First-principles data

CrB6H16 (P-1) | r2SCAN+rVV10 | effective density of valence states at 300 K: 5.3e+20 per cm³ | distance to the next valence band of its spin: 1.06 eV | distance to the valence top of the other spin: 2.36 eV